First-principles data

The C–Nb complex (CO–NbZr) in monoclinic zirconium(IV) oxide (charge -2, at a 4-fold site of O, C1 symmetry, atom: the defect's C, with 1 Nb, 3 Zr and 2 O as neighbours) was studied in PBEsol at r2SCAN's lattice, where its highest local vibrational mode (LVM) frequency with only this atom allowed to move equals 725 cm-1.
An O atom (neighbours Ga at 1.83 Å (which has 4 O), Ga at 1.87 Å (4 O), In at 2.00 Å (5 O)) in amorphous 2:3:1 indium-gallium-zinc oxide (undefected host, quenched structure no. 4) was studied in r2SCAN ΔSCF (remark: not checked against measurements; a learned potential made the glass), where its core-electron binding energy shift ΔCEBE of O 1s from the O mean in the defect-free film equals 0.50 eV.
A C atom (in C3H6O2; bonded to 2 O and C, and to C of the surface) of reacted EtCOOH (turned into C4H9O2 (with CH3 from the slab, on Si)) on a-SiO$_2$ capped with 2.1 trimethylsiloxy and 2.1 OH groups per nm² (at a coverage of 0.69/nm²) was studied in r2SCAN ΔSCF on r2SCAN+rVV10 geometries (remark: not checked against measurements; one small patch, and a learned potential made the glass; the surface is metastable, as it has a lower form; other products may be lower), where its core-level shift of C 1s with respect to the C bonded to 2 O and C in gaseous propanoic acid equals -2.35 eV, its initial-state part of the C 1s shift (relative to C bonded to 2 O and C in gaseous EtCOOH) equals -0.86 eV and its final-state (screening) part of the C 1s shift (relative to C bonded to 2 O and C in gaseous EtCOOH) equals -1.49 eV.
Within r2SCAN+rVV10, Bi ad-cluster of 4 atoms on Rh(111) (lowest-energy structure found, unreacted with the surface) (remark: this method missed its lab check; a larger cell may hold a lower, longer shape; the program warned about an electronic state; the slab's magnetism may be an artefact) is found to have a per-atom dissociation energy of the supported cluster into isolated adatoms of -0.01 eV, an average binding energy per atom of the supported cluster, free-atom reference (positive = bound) of 4.32 eV and a reaction energy for dissociation into adsorbed fragments of 2 and 2 atoms of -0.10 eV.
Within HSE06+rVV10 on r2SCAN+rVV10 geometries, single Y atom on free-standing ML 1H-MoSe$_2$ with a pair of nearest-neighbour vacant Se columns (remark: not checked against measurements; the highest hop lies on one face, not in the crossing; leaving the opening costs more) is found to have an energy barrier for passing through the monolayer from its lowest-energy site of 0.94 eV.
An O atom (bonded to 3 Ga at 1.87 to 1.96 Å) in amorphous Ga2O3 (defect-free, quenched sample 5) was studied in HSE06 on r2SCAN geometries (remark: such values missed their lab check; a learned potential made the glass), where its NQCC C_Q for ¹⁷O equals 5.40 MHz.
An O atom (bonded to 2 Ga and 1 Zn; 3.01 Å from the defect) at an O vacancy holding one H (charge +1; as H on metal; the missing O was bonded to 1 In, 1 Ga and 2 Zn; nearest metals In at 2.0 Å, Zn at 2.1 Å, Zn at 2.3 Å, Ga at 2.5 Å and In at 3.6 Å) in amorphous 3:2:1 indium-gallium-zinc oxide was studied in r²SCAN (remark: not checked against measurements; a learned potential made the glass; includes a lasting rearrangement of the glass; without the cell's charged background, about 0.2 eV higher per unit of positive charge; with the core hole its sign may differ), where its initial-state chemical shift of the O 1s binding energy from its mean in the defect-free film equals 0.30 eV and its ΔE$_B$(O 1s, initial state) with respect to the same site in the defect-free cell equals 0.21 eV.
Within r2SCAN+rVV10, the reaction Si-O + H2S → Si-SH + H-O of one molecule with one Si-O bond in organosilicate glass (SiCOH) with one methyl group to three Si (modelled as Si30C10O55H30) (at one 1.63 Å bond picked for a low transition state, with the attacked Si bonded to 4 O, and the leaving O to 2 Si at an angle of 126° to the bond) (remark: the glass is a bond-switching model) is found to have a calculated Γ-point band gap of the cell before the molecule is introduced of 6.27 eV, a calculated Γ-point band gap of the supercell in the pre-reaction complex of 4.76 eV, a calculated electronic gap of the cell at k = 0 in the transition state (TS) of 5.51 eV and a calculated E$_g$ (supercell, Γ, product state) of 5.13 eV.
Within ωB97M-V/SMD//B3LYP-D4, TS3 for Si–N bond cleavage in SiF$_3$-N(CH$_3$)SiH$_3$ (SiCN cluster model) by aqueous OH⁻ (3 further explicit waters, etchant at 1 mol/L, associative path; at this point: H transfer) is found to have a Wiberg bond index of the Si–N bond to the leaving group of 0.39, an IAO partial charge of the central Si of 1.97 e and an IAO partial charge of the leaving nitrogen atom of -0.80 e.
A C atom (in C4H12NSi; bonded to 2 H, N and C; one of 2 alike) of the adsorbed product of the step O-H* + SiH2(NEt2)2 → O-SiH2(NEt2)* + HNEt2 on chlorinated α-Al2O3(0001), with 5.1 terminal Cl and 5.1 bridging OH per nm² (coverage 0.73 per nm²) was studied in r2SCAN ΔSCF on r2SCAN+rVV10 geometries (remark: not checked against measurements; the product may have lower forms), where its C 1s core-level shift (CLS) vs. gas-phase BDEAS C bonded to 2 H, N and C equals 0.60 eV, its initial-state part of the C 1s shift (relative to C bonded to 2 H, N and C in gaseous SiH2(NEt2)2) equals 1.67 eV and its final-state (screening) part of the C 1s shift (relative to C bonded to 2 H, N and C in gaseous SiH2(NEt2)2) equals -1.07 eV.
The ligand transfer Cl* + Zn(C2H5)2 → C2H5* + ZnCl(C2H5), which hands C2H5 to a top Zn atom (originally bonded to 4 Cl) on δ-ZnCl2(100) (1.82 nm² cell) was studied in r2SCAN+rVV10 (remark: not checked against measurements), where its binding energy of the reactant on the surface before reaction (negative if bound) equals -0.54 eV, its reaction energy from the separated reactants to the separated products equals 0.52 eV, its reaction energy before product desorption, relative to the separated reactants equals 0.09 eV, its energy of the desorbed gaseous product relative to its adsorbed state equals 0.44 eV and its energy change of reaction at infinite separation of reactants and products, using the lowest-energy form of the surface found equals 0.33 eV.
the reaction Hf(CH3)Cp2* → HfCp2* + CH3* on Hf/N-terminated HfN(100) was studied in harmonic transition-state theory on rev-vdW-DF2 (remark: this method missed its lab check on barriers; the saddle has no imaginary mode on a rigid slab), where its log₁₀ of the forward rate constant k$_f$ (s⁻¹) at 200 °C equals 8.0, its log₁₀ of the forward rate constant k$_f$ (s⁻¹) at 300 °C equals 8.9, its log₁₀ of the forward rate constant k$_f$ (s⁻¹) at 400 °C equals 9.5 and its 300 °C reverse rate constant per site at unit coverages, log10(k/s⁻¹) equals 5.7.
Within HSE06-D3(BJ) on r2SCAN+rVV10 geometries, boron phosphide stacked AbA Ca on WSSe whose Se, W and S planes run from the bottom up (stacking notation starts at the bottom, capitals mark anions, common in-plane lattice imposed on the layers) (remark: not checked against measurements; sensitive to the layer spacing, which this method didn't relax) is found to have a ΔE relative to AbA Bc stacking of 50.79 meV per unit cell.
An O atom (of a hydroxyl; neighbours Ga at 1.88 Å (which has 4 O), Ga at 1.93 Å (5 O); H at 0.973 Å; 0.97 Å from the defect) at interstitial H (charge +1; as a hydroxyl; nearest metals Ga at 2.5 Å, Ga at 2.6 Å, Ga at 2.7 Å, Zn at 2.9 Å and Ga at 2.9 Å) in amorphous Ga-Zn-O with Ga:Zn = 2:1 was studied in r²SCAN (remark: such values missed their lab check; a learned potential made the glass; includes a lasting rearrangement of the glass; the sign means little, as η is near 1), where its NQCC C_Q for ¹⁷O equals 7.40 MHz and its η (EFG) equals 0.82.
gaseous AlF3(C2H4) (name: (ethylene)trifluoroaluminium) was studied in binary-encounter-Bethe (BEB) theory on G0W0 levels//ωB97X-D3(BJ) (remark: this method missed its lab check), where its maximum total EI cross section equals 10.5 Å².
Within r²SCAN, tetragonal (P42/nmc) ZrO2 with Al on 6.25% of the cation sites and Cl on 3.12% of the anion sites (stress-free, one quasi-random Zr30Al2O62Cl2 cell) (remark: the same calculation in r2SCAN+rVV10 missed its lab check) is found to have a one third of the trace of the static dielectric tensor at fixed strain of 60.3, a smallest principal component of the clamped static dielectric tensor of 18.2, an intermediate principal value of the clamped static dielectric tensor of 77.7 and a largest principal static dielectric constant at fixed strain of 84.9.
Within r²SCAN, an O atom (neighbours In at 2.06 Å (which has 5 O), In at 2.18 Å (6 O), In at 2.19 Å (5 O), In at 2.25 Å (5 O); 2.39 Å from the defect) at an O vacancy holding two H (charge 0; as two H on metals; the missing O was bonded to 4 In; nearest metals In at 1.9 Å, In at 2.1 Å, In at 2.4 Å, In at 2.6 Å and In at 3.4 Å) in amorphous In-Zn-O with In:Zn = 2:1 (remark: such values missed their lab check; a learned potential made the glass) is found to have a NQCC C_Q for ¹⁷O of 1.98 MHz and a η (EFG) of 0.45.
A Na interstitial defect (Na$_{i}$) in ordered ZnSe$_{0.25}$S$_{0.75}$ in P$\bar{4}$3m (ordered alloy) was studied in DD-RSH-CAM (remark: this charge state isn't settled), where its shortest Na–Zn separation, defect charge +1 equals 2.62 Å and its shortest Na–S separation, defect charge -1 equals 2.60 Å.
The etch step CF4(g) → CF3 (on 1 O) + F (on 1 Ge) (CF4 breaking its C-F bond) on rutile-structured GeO$_2$ (110) surface without adsorbates (1.07 nm² surface cell) was studied in rev-vdW-DF2//r2SCAN+rVV10 (remark: not checked against measurements; sensitive to the slab's thickness), where its initial-state adsorption energy E$_{ad}$ (negative for binding) equals -0.29 eV and its relative energy of the product (separated reactants = 0) equals -1.24 eV.
NH$_3$-assisted water attack on B(OH)F–OSi(OH)$_3$ with B–O bond rupture in the aqueous phase (molecular model of borosilicate glass) (3 extra explicit H2O, [etchant] = 1 M, associative pathway) was studied in ωB97M-V/SMD//B3LYP-D4 (remark: this method missed its lab check), where its reactant complex (RC) electronic energy relative to infinitely separated reactants equals -59.9 kJ/mol, its electronic energy of the first transition state (B-O bond formation) relative to the separated reactants equals -53.4 kJ/mol, its electronic energy change from the separated reactants to the first intermediate (adduct) equals -75.7 kJ/mol, its relative electronic energy of TS2 (H transfer, separated reactants as zero) equals -75.7 kJ/mol, its E$_{el}$(INT2, adduct) − E$_{el}$(separated reactants) equals -114.2 kJ/mol and its electronic energy of the third saddle point (B-O breaking) relative to the separated-reactant limit equals -49.3 kJ/mol.
the reaction MoOCl3* → MoCl3* + O* on Mo(110) precovered with 14.3 Al per nm² (1.12 nm² cell) was studied in harmonic transition-state theory on RPBE//rev-vdW-DF2 (remark: may be too fast, as any rise to the separated fragments isn't counted; further bonds break past the saddle), where its common logarithm of the reaction probability per molecule striking the surface from the gas at 300 °C equals 0.0.
C incorporated on the Al sublattice (CAl) in ordered Ga$_{0.25}$Al$_{0.75}$P in P$\bar{4}$3m (ordered alloy) was studied in r2SCAN with HSE06 band edges (remark: a charge may not be stable; this method missed its lab check), where its trap level E$_t$ − E$_v$ (+1/0) equals 1.62 eV, its trap depth E$_c$ − E$_t$ (+1/0) equals 0.69 eV, its trap level E$_t$ − E$_v$ (0/−1) equals 1.86 eV and its trap depth E$_c$ − E$_t$ (0/−1) equals 0.45 eV.
A Zn atom (bonded to 4 O; 2.42 Å from the defect) at an O vacancy holding one H (charge -1; as H on metal; the missing O was bonded to 2 Ga and 1 Zn; nearest metals Zn at 1.7 Å, Ga at 1.9 Å, Zn at 2.5 Å, Zn at 3.0 Å and Ga at 3.1 Å) in amorphous Ga-Zn-O with Ga:Zn = 1:1 was studied in r²SCAN (remark: such values missed their lab check; a learned potential made the glass; metals trap two of the electrons; includes a lasting rearrangement of the glass), where its ⁶⁷Zn C_Q equals -15.0 MHz and its η (EFG) equals 0.85.
Within r2SCAN+rVV10//rev-vdW-DF2, the dissociation of SiCl$_3$F* into SiCl$_3$* and F* on the Si-terminated HfSi(210) surface (lattice parameters b < c < a) (remark: not checked against measurements) is found to have a surface reaction energy ΔE, each adsorbate in its own cell of -1.63 eV.
B on C's site at the Si core of the Lomer edge dislocation in SiC in F-43m (Burgers vector 1/2⟨110⟩, line along ⟨110⟩, glide plane (001), core structure: 5/7 ring, one defect per 12.3 Å of line) was studied in HSE06 on r2SCAN geometries (remark: not checked against measurements; the crystal between the cell's cores is strongly sheared), where its ground-state charge of the core-segregated defect with E$_F$ at the middle of the band gap equals -1 e, its thermodynamically stable defect charge state in bulk, midgap Fermi level equals -1 e, its charge transition level ε(+1/0) at the dislocation core, relative to the bulk VBM equals 0.42 eV, its charge transition level ε(0/-1) at the dislocation core, relative to the bulk VBM equals 1.02 eV, its bulk defect level (+1/0) above E$_v$ equals 0.13 eV and its bulk defect level (0/-1) above E$_v$ equals 0.67 eV.
Within r2SCAN on r2SCAN+rVV10 geometries, 2H-MoS2 (P63/mmc) with I on 1% of the S sites (3.7×10²⁰ cm⁻³) (bulk layered crystal, periodic array of neutral dopants, at the undoped r2SCAN+rVV10 lattice, no spin-orbit coupling) (remark: not checked against measurements; its carriers are neither clearly free nor bound) is found to have an E$_c$(K) − E$_{CBM}$ in the undoped host of 0.064 eV.
Within rev-vdW-DF2, Cu(CF2C(O)CHC(CF3)O) adsorbed on Al/Cu-terminated η2-CuAl(001) (axes b < c < a) is found to have a total net Bader charge summed over the adsorbate atoms of -2.20 e, a ΔWF on adsorption, 1.48 nm² per adsorbate of 0.46 eV and a highest harmonic wavenumber of the adsorbate of 3115 cm-1.
Within r²SCAN, a free-standing 1.17 nm thick (01-11) film of tantalum heminitride in P$\bar{3}$m1 (15 atomic layers thick, Ta surface and N subsurface layers 0.18 Å apart on each side before relaxation, [2$\bar{1}$$\bar{1}$0] transport at 300 K, resolved by projection onto atom-centered spheres) is found to have a fraction of the ballistic conductance carried by layer 7 from the top (Ta) of 8.7 % and a fraction of the ballistic conductance carried by layer 8 from the top (N) of 1.3 %.
Within HSE06 on r2SCAN geometries, interstitial Li at the 30° Shockley partial in elemental silicon in Fd$\bar{3}$m (Burgers vector 1/6⟨112⟩, line along ⟨110⟩, glide plane (111), core structure: glide set, with its core atoms paired along the line, one defect per 15.4 Å of line) (remark: the same calculation in r2SCAN missed its lab check) is found to have a segregation energy to the dislocation for charge state +1, sign chosen so that positive means attraction of 0.44 eV.
wz-Al$_{0.75}$Sc$_{0.25}$N with O impurities on 6.25% of anion lattice sites, compensated by vacancies on 2.08% of cation lattice sites ((0001) layer under equibiaxial strain of -1%, one Al$_{35}$Sc$_{12}$N$_{45}$O$_3$ special quasi-random cell, domain-wall-free polarity inversion through the h-BN-like layered structure) was studied in PBEsol, where its P$_{sp}$ (half the switching charge along c) equals 117.2 μC cm⁻².
Within HISS, a germanium divacancy (VGe–VGe) in zinc blende Si$_{0.5}$Ge$_{0.5}$ (alloy with ordered site occupancy, spin-only moment 1 μ_B at charge state -1, 0 μ_B at charge state -2) (remark: the same atoms are lower as another defect; from an extrapolated curve; such barriers missed their lab check, and real ones can be far lower) is found to have a classical barrier for electron capture at charge state -1 (configuration-coordinate diagram) of 0.02 eV.
Within transition-state theory on r2SCAN+rVV10, the reaction Si-N + H2 → Si-H + H-N of one molecule with one Si-N bond in amorphous Hf2Si2O5N2 (at one 1.68 Å bond picked as typical, with the attacked Si bonded to 2 O and 2 N, and the leaving N to 2 Si and 1 Hf at angles of 126° and 134° to the bond) (remark: not checked against measurements; a learned potential made the glass; the attacked bond doesn't fully break; a higher saddle may lie on the way; no tunnelling or back reaction) is found to have a log10(A/s⁻¹) at 25 °C (ZPE term included in A) of 12.3, a log10(A/s⁻¹) at 400 °C (ZPE term included in A) of 11.9 and a log10(A/s⁻¹) at 900 °C (ZPE term included in A) of 11.7.